According to r²SCAN, a Ga atom (neighbours O at 1.86, 1.87 and 1.87 Å; nearest metal Ga at 2.80 Å; 1.91 Å from the defect) with the most spin in its sphere at an O vacancy (charge +1; the missing O was bonded to 1 In and 2 Ga; nearest metals Ga at 1.9 Å, Ga at 2.0 Å, In at 2.5 Å, In at 2.9 Å and Ga at 3.2 Å) in indium gallium oxide (amorphous, 1 In per 1 Ga) (remark: a learned potential made the glass; it may ionize in a larger cell; this form is never the stable one in HSE06) has a Ns↑ − Ns↓ in the atom's PAW sphere of 0.069 electrons, an on-site p spin magnetisation within the PAW radius of 0.082 electrons and a d component of the site-projected spin magnetisation (PAW sphere) of 0.015 electrons. According to transition-state theory on r2SCAN+rVV10, the reaction Ru(C6H6)(chd·H)* + H2 → RuH(C6H6)* + chd·H2 on methylated amorphous SiO2 (a model of SiOCH), with 2.8 Si-CH3 and 1.4 OH per nm², carrying the product of O-H* + Ru(C6H6)(chd) → O-Ru(C6H6)(chd·H)* (1.45 nm² cell, gas at 10 Pa) (remark: not checked against measurements; a lower path may exist; an unconfirmed saddle; one patch of a glass that a learned potential made; the saddle may be that of another motion; the slab may have a lower form; with estimated vibrations) has a log10 of the net rate per site in s⁻¹ at 150 °C, for this reaction in the absence of competing ones of -12.4, a log10 of the net rate per site in s⁻¹ at 250 °C, for this reaction in the absence of competing ones of -9.2, a log10 of the net rate per site in s⁻¹ at 350 °C, for this reaction in the absence of competing ones of -7.0 and a log10 of the net rate per site in s⁻¹ at 450 °C, for this reaction in the absence of competing ones of -5.4. At the HSE level, substitutional N on the O site in wurtzite zinc monoxide (net spin 2 μB at charge +3 and 1 μB at charge +2) (remark: one charge is never the lowest (negative U)) shows a triple donor level (3+/2+) above Ev of 0.72 eV and a triple donor level (3+/2+) below Ec of 1.82 eV. At the harmonic transition-state theory on RPBE//rev-vdW-DF2 level, SiICH3(a) → SiCH3(a) + I(a) on the Si-terminated (112) face of the tetragonal polymorph of MoSi2 (remark: the saddle is mainly another motion than the bond's breaking) shows a log10 of the forward rate constant in s⁻¹ at 200 °C of 11.1, a log10 of the forward rate constant in s⁻¹ at 300 °C of 11.3 and a log10 of the forward rate constant in s⁻¹ at 400 °C of 11.5. According to HSE06-D3(BJ)//r2SCAN+rVV10, HfCl4 adsorbed on a full inhibitor layer of 2,2,6,6-tetramethyl-3,5-heptanedione (enol) (bound by Hthd + OH* → C11H19O2* + H2O; 1.7 per nm²), less one molecule per cell, on a-HfO2 slab with 6.7 surface OH per nm² (1.19 nm² cell) (remark: not checked against measurements; one patch of a glass that a learned potential made) has a molecular adsorption energy (negative if bound) of -3.01 eV. According to B2GP-PLYP-D3(BJ)//ωB97X-D3(BJ), the dissociation of an isolated SiH3(OCH2CF3) molecule into SiH2(OCH2CF3) and H⁻ upon capture of a free electron (remark: not checked against measurements) has a thermodynamic threshold (T = 0 K) of 3.34 eV. According to RPBE on r2SCAN+rVV10 geometries, single V atom on free-standing monolayer 1H-MoS2 with a single Mo vacancy (remark: not checked against measurements; a trap on the path costs more to leave; leaving the opening costs more) has an Eb for penetration through the sheet, from the landing site of 0.00 eV. At the r2SCAN-D4//ωB97X-D3(BJ) level, gaseous SnMe3(SiH3) (name: trimethyl(silyl)tin) (remark: not checked against measurements) shows an IP_vert of 8.93 eV and an adiabatic ionization potential of 8.14 eV. At the PBEsol + Boltzmann transport level, Cl/RhAl(110), CsCl-type substrate, one adsorbed Cl atom per cell (100 Å² surface cell) (remark: the same calculation in r2SCAN missed its lab check on pure metals; a wider cell would probably scatter more) shows a drift-momentum loss fraction 1 − p on electron scattering (specular = 0) of 0.229, a ⟨Δρ·d⟩ per surface, average over current directions, thick film of 6.33 μΩ cm nm, a thickness-normalized surface resistivity contribution, Δρ·t per surface, thick film, [001] current direction of 6.35 μΩ cm nm, a thickness-normalized surface resistivity contribution, Δρ·t per surface, thick film, [1-10] current direction of 6.27 μΩ cm nm, an effective diffuse-scattering area per defect of 12.7 Å² and a defect contribution to resistivity times film thickness, relative to the clean surface and normalized to 1 defect/nm² of 3.51 μΩ cm nm. At the RPBE//rev-vdW-DF2 level, beta′-MoO3 (P21/c) (remark: not checked against measurements) shows a formation free energy at 200 °C including harmonic vibrational contributions, with solid Mo and O2 gas at 1 bar as reference states of -1.448 eV per atom, a formation free energy at 300 °C including harmonic vibrational contributions, with solid Mo and O2 gas at 1 bar as reference states of -1.382 eV per atom and a formation free energy at 400 °C including harmonic vibrational contributions, with solid Mo and O2 gas at 1 bar as reference states of -1.317 eV per atom. According to r2SCAN-D4//ωB97X-D3(BJ), the reactant complex of the gas-phase reaction Hf(CH3O)3Cp + C6H5OH → Hf(OC6H5)(CH3O)2Cp + CH3OH (singlet; second reactant: a molecular model of a phenolic hydroxyl; surface modeled: an oxidised carbon mask, or a resist) (remark: not checked against measurements) has an enthalpy relative to the separated reactants at 298 K of -41.5 kJ mol⁻¹. At the r²SCAN level, a Ga atom (bonded to 4 O; 3.38 Å from the defect) at interstitial H (charge -1; as a hydroxyl; nearest metals Zn at 2.5 Å, Ga at 2.8 Å, In at 2.9 Å, Zn at 3.0 Å and Ga at 3.1 Å) in a-InGaZnO4 cooled at a rate of 270 × 10¹² K/s (remark: not checked against measurements; a learned potential made the glass; metals trap two of the electrons, and in HSE06 such forms are almost never as stable as charge +1; includes a lasting rearrangement of the glass; without the cell's charged background, about 0.2 eV higher per unit of positive charge; with the core hole its sign may differ) shows a Ga 1s binding energy shift without final-state effects, relative to the Ga average in the defect-free film of -0.05 eV and a Ga 1s binding energy shift in the initial-state approximation, relative to the same atom without the defect of -0.01 eV. At the r²SCAN level, In on Ge's site in rutile GeO2 (P42/mnm) (charge -1) shows a minimum principal value of the onsite force-constant tensor Φii of the indium atom of 17.7 eV/Å², an intermediate principal value of the onsite force-constant tensor Φii of the indium atom of 25.6 eV/Å² and a maximum principal value of the onsite force-constant tensor Φii of the indium atom of 36.8 eV/Å². According to GGA-PBEsol, polar orthorhombic (Pca21) Hf0.5Zr0.5O2 with Zn on 3.12% of the cation sites and compensating vacancies on 1.56% of the O sites (stress-free, one quasi-random Zr16Hf15ZnO63 cell, uniform polarization reversal through the tetragonal structure) (remark: the same calculation in r2SCAN+rVV10 missed its lab check; real films switch at far lower fields) has an Ec,int from the path's maximum slope, forward direction of 10.5 MV/cm and an intrinsic coercive field for backward switching, from the steepest slope of the energy path of 9.9 MV/cm. At the rev-vdW-DF2//r2SCAN+rVV10 level, the reaction [C4H7O]* + Mo(NtBu)2(NMe2)2 → NMe2* + [C4H7O]Mo(NtBu)2(NMe2)* (Mo(NtBu)2(NMe2)2 = bis(tert-butylimido)bis(dimethylamido)molybdenum) at a full inhibitor layer of butanal (bound by butanal → C4H7O* + ½ H2; 4.0 per nm²), less one molecule per cell, on clean (110) facet of W (1.48 nm² cell) (remark: not checked against measurements; an unconfirmed saddle; its electronic state is in doubt) shows a ΔE‡ relative to the separated reactants of 1.25 eV and an activation barrier from the adsorbed state of 2.12 eV. According to rev-vdW-DF2//r2SCAN+rVV10, the reaction Hf(NMe2)4 → C8H23HfN4* + H* (by C-H scission; Hf(NMe2)4 = tetrakis(dimethylamido)hafnium) at a full inhibitor layer of pivalic acid (bound by tBuCOOH → C5H9O2* + ½ H2; 3.4 per nm²) on clean (111) facet of Cu (1.48 nm² cell) (remark: not checked against measurements; the inhibitors move aside, over an unknown barrier) has a ΔE‡ relative to the separated reactants of 1.32 eV and an activation barrier from the adsorbed state of 1.85 eV. At the BEEF-vdW on rescaled rev-vdW-DF2 geometries level, upward diffusion of subsurface carbon at the Co/Si-terminated (110) facet of CoSi2 (1.2 C atoms/nm², from its most stable site up to 2.15 Å deep to that on the surface) (remark: not checked against measurements; a lower route may have been missed) shows a zero-point-exclusive overall barrier height of 0.29 eV. At the GGA-PBEsol level, polar orthorhombic (Pca21) HfO2 with Si on 6.25% of the cation sites ((111) film at -1% biaxial strain, one quasi-random Hf30Si2O64 cell, uniform polarization reversal through the tetragonal structure) (remark: the same calculation in r2SCAN+rVV10 missed its lab check; the tetragonal structure is distorted; real films switch at far lower fields) shows an Ec,int from the path's maximum slope, forward direction of 10.1 MV/cm and an intrinsic coercive field for backward switching, from the steepest slope of the energy path of 10.2 MV/cm. At the r2SCAN+rVV10 level, parallel bilayer WS2 on the sliding pathway with initial state AbA BcB and final state AbA CaC (under a vertical pressure of 4 GPa, sites lettered from the bottom, anions in capitals) (remark: not checked against measurements) shows a shear DW energy (FK model) of 1.509 eV/nm, a Frenkel-Kontorova tensile soliton energy of 2.419 eV/nm and a tensile domain-wall width w from the Frenkel-Kontorova (FK) model of 4.57 nm. At the r2SCAN+rVV10 level, monoclinic P21/c Hf0.5Zr0.5O2 with uncompensated V_O on 6.25% of the O sites (stress-free, one quasi-random Hf16Zr16O60 cell) shows a Z*(Hf), mean of 5.33 e, a Z*(Zr), mean of 4.77 e and a Z*(O), mean of -2.69 e. According to RPBE on rev-vdW-DF2 geometries, single Sb atom on free-standing monolayer 1H-TaS2 with a single Ta vacancy (remark: not checked against measurements; a trap on the path costs more to leave; leaving the opening costs more) has an Eb for penetration through the sheet, from the landing site of 1.13 eV. According to r2SCAN + spin-orbit coupling, Ta3B2 (P4/mbm) (remark: not checked against measurements) has an a-axis Drude plasma energy squared of 17.0 eV² and a cc component of the squared intraband plasma frequency, (ħω_p,cc)² of 29.0 eV². According to GGA-PBEsol, the band of the scissor of SiH2 bonded to Cl and Si (one mode per cell) at the reacting site before the step SiH2Cl* → SiH* + HCl(g) (at two bonded surface atoms (Si-SiH2Cl and Si-H)) on otherwise hydrogen-terminated Si(110) surface (1.3 nm² cell) (remark: not checked against measurements; rough, from few k-points) has an integrated IR absorption intensity per cell, summed over both in-plane polarisations of 230 km/mol. At the transition-state theory with Eckart tunneling on ωB97M-V//ωB97X-D3(BJ) level, the abstraction reaction MoO2Br2 + CH3 → MoO2Br + CH3Br in the gas phase (remark: not checked against measurements) shows a high-pressure-limit log₁₀(reaction efficiency per collision) at 100 °C of -10.2, a high-pressure-limit log₁₀(reaction efficiency per collision) at 200 °C of -8.9, a high-pressure-limit log₁₀(reaction efficiency per collision) at 300 °C of -8.0 and a high-pressure-limit log₁₀(reaction efficiency per collision) at 400 °C of -7.4. According to ωB97M-V//ωB97X-D3(BJ), gaseous Fe(OAc)2⁻ (rearranged, anion of: bis(acetato)iron) has a lowest-energy spin multiplicity of 4. At the r2SCAN+rVV10 level, wurtzite Al0.67Sc0.33N with Ga on 8.33% of the cation sites ((0001) film at +2% biaxial strain, one quasi-random Al28Sc16Ga4N48 cell, lowest unconstrained path found for polarization reversal in 48 formula units) shows a V‡ per cation site of 23.36 Å^3, a lattice parameter ratio c/a of the transition-state structure of 1.459 and a calculated energy band gap (at the transition state) of 2.8 eV. According to r2SCAN+rVV10, WF6 adsorbed on Ru(0001), with a full layer of H in fcc hollows (coverage 0.99 per nm², intact) has a minimum non-bonding separation of adsorbate F from surface Ru of 3.38 Å and a maximum adsorption-induced W–F bond length change of 0.011 Å. At the DD-r2SCAN + one-dimensional multiphonon theory with HSE06 coupling level, interstitial N in beta-trisilicon tetranitride (net spin 1 μB at charge 0 and 0 μB at charge -1, in a metastable form at charge 0) (remark: from an extrapolated curve; near or past the s-wave limit, so it only shows fast capture; such values missed their lab check badly, and real capture can be far faster) shows a σp (direct multiphonon, 300 K, q = -1) of 3.5e-15 cm². At the CCSD(T)//ωB97X-D3(BJ) (ωB97X-V for some structures) level, the gas-phase addition reaction of MoOCl3 with BH3 giving MoH(BH2O)Cl3 (remark: not checked against measurements) shows a ΔH of reaction at 298 K of -67.7 kJ mol⁻¹. According to optB88-vdW on rev-vdW-DF2 geometries, an ordered monolayer of the phosphonic acid C6H7O3P (R-PO(OH)2 → RPO3* + H2, R = phenyl) on clean Co(0001) single-crystal surface (remark: this kind of calculation missed its lab check) has a most stable coverage by energy per molecule (among 3.17, 3.81 and 4.76) of 4.76 molecules/nm². At the r2SCAN+rVV10//rev-vdW-DF2 level, the reaction AlCpI2* → AlI2* + (Cp)* on Al-terminated θ-CuAl2(001) (remark: the same calculation in rev-vdW-DF2 missed its lab check) shows an energy of the activated complex relative to the reactant in the gas phase of -1.45 eV. According to LDA, a parallel bilayer of MoS2 sliding from AbA BcB to AbA CaC stacking (at +1% biaxial strain, sites lettered from the bottom, anions in capitals) (remark: not checked against measurements) has a 2D elastic tensor component C11 of one layer of 136.3 N/m and a 2D elastic tensor component C12 of one layer of 31.8 N/m.